2H-TaSe2 (P63/mmc), Pt substituting for Ta, 1 in 8 / PET-OMat-S (machine-learned potential) (remark: doubtful: it includes the strain energy of another functional's geometry) / ΔE_sub 1.92 eV
Pt₃Ag (#139), Pb at the Ag position (Pb_{Ag}), 11.1% Pb doping / DFT-r2SCAN / unit cell dimension a 3.987 Å / lattice parameter c 7.958 Å / avg. dopant–NN distance (12 neighbors) 2.851 Å / volume change per atom 1.105 %
CdHg₂Zn₂S₅ (#8) / DFT-HSE06 / mean separation ⟨d⟩ between mercury and its 4 closest neighbors 2.554 Å / mean separation ⟨d⟩ between cadmium and its 4 closest neighbors 2.540 Å
SbAlTe₃ (#2), Bi at the Sb position (Bi_{Sb}), 1 of 6 replaced / DFT-r2SCAN / unit cell dimension a 4.101 Å / cell length b 8.233 Å / lattice parameter c 10.99 Å / avg. dopant–NN distance (6 neighbors) 3.187 Å / volume change per atom 0.438 %
double perovskite Sr₂IrCuO₆, Cd at the Cu position (Cd_{Cu}), 1 of 5 replaced / HISS (remark: not the ground state) / net magnetic moment of the simulation cell (spin only) 19 μB / largest local magnetic moment (spin contribution) 1.560 μB
NbW₃Mo₂ (#123), (110) slab, 8.9 Å thick / DFT-r2SCAN / average distance from each atom to its closest neighbor 2.676 Å / film thickness measured between the outermost atomic centers 6.769 Å / minimum atomic pair distance r_min 2.642 Å
chalcostibite CuSbS2 (Pnma), Si substituting for S (3-fold site), 1 in 16 / DFT-PBEsol (remark: doubtful) / ΔE_sub 2.12 eV
WIr3 (Pm-3m), (111) surface, 8.9 Å film / DFT-PBEsol / surface formation energy 2.67 J/m^2
Ir₂Co₅ (#166) / MACE-MPA-0 (machine-learned potential) / Voigt–Reuss–Hill shear modulus 128.5 GPa / Hill-averaged Young's modulus 328.3 GPa / C11 473.2 GPa / C12 171.2 GPa / C13 125.4 GPa / C33 425.5 GPa
Sb₂Se₂S (#12) / rev-vdW-DF2 / volume 26.1 Å3/atom
V₃P (#82), neutral C interstitial (Cᵢ), 32-atom simulation cell / DFT-PBEsol / electronic DOS in a window of about ±0.4 eV centered on the Fermi energy 0.833 states/eV per atom
Sn₃Si₁₃ (#8), neutral Li interstitial (Liᵢ), Si-rich limit, 32-atom supercell / optB88-vdW (remark: doubtful: it includes the strain energy of another functional's geometry) / formation energy E_f 0.52 eV
Pd₂AgZn (#225), Pt at the Pd position (Pt_{Pd}), 1 of 16 replaced / DFT-HSE06 / ΔE_sub 0.24 eV
Al2BP2As (P3m1), Si substituting for As (next to 4 Al), 1 in 8 / DFT-PBEsol / ΔE_sub 1.55 eV
Al₃AsSb₂ (#119), (100) slab, 4.3 Å thick / DFT-HSE06 / IP 5.56 eV
Ni₂Ag₂In₅Bi (#156), Ga at the In position (Ga_{In}) (6-fold site), 1 of 15 replaced / AM05 / electronic DOS in a window of about ±0.4 eV centered on the Fermi energy 0.435 states/eV per atom
C54 RuAl₂, (010) slab, 12.0 Å thick / DFT-r2SCAN / average distance from each atom to its closest neighbor 2.550 Å / film thickness measured between the outermost atomic centers 11.06 Å / minimum atomic pair distance r_min 2.529 Å
IrCo₂Al₃ (#123), neutral Al-on-Co antisite (Al_{Co}), 24-atom simulation cell / DFT-PBEsol / mean outward relaxation of the nearest neighbours around the defect 0.042 Å / greatest distance moved by any host atom 0.101 Å
K2Li2ZrTe4 (C222) / HISS / theoretical width of the largest electronic gap close to EF 2.511 eV / theoretical occupied-unoccupied gap 2.511 eV
Ru₂Co₅Cu₅ (#156), Ni at the Cu position (Ni_{Cu}) (site 3 of 5), 20% Ni doping / DFT-PBEsol / unit cell dimension a 2.536 Å / lattice parameter c 24.39 Å / avg. dopant–NN distance (12 neighbors) 2.512 Å / volume change per atom -0.690 %
HfZr3Bi4 (Pmmn), Na substituting for Hf, 1 in 4 / optB88-vdW (remark: doubtful: it includes the strain energy of another functional's geometry) / ΔE_sub 0.55 eV
CrFeSb₄ (#10), (110) slab, 11.1 Å thick / r²SCAN+rVV10 (remark: doubtful: it includes the strain energy of another functional's geometry) / surface formation energy 0.83 J/m^2
Fe₂Co₂PtNi (#164), (112̄0) slab, 8.1 Å thick / HISS / largest local magnetic moment (spin contribution) 3.499 μB
Sr₂ZrAlO₆ (#139), S at the O position (S_{O}), 1 of 18 replaced / TASK / electronic DOS in a window of about ±0.4 eV centered on the Fermi energy 0.478 states/eV per atom